DFT results

* a-SiO₂ (4.1 OH/nm²), reaction O-H* + MoO2Cl2 → O-MoO2Cl* + HCl at a full inhibitor layer of (diethylamino)trimethylsilane (bound by SiMe3(NEt2) + H* → SiC3H9* + C4H11N; 2.8 per nm²), 1.45 nm² cell: r2SCAN+rVV10 (remark: one patch of a glass that a learned potential made; the slab has a lower form) r‡(H–Cl) for the reacting atoms 1.50 Å, r‡(Mo–O) for the reacting atoms 2.00 Å, r‡(O–H) for the reacting atoms 1.25 Å, r‡(Mo–Cl) for the reacting atoms 2.92 Å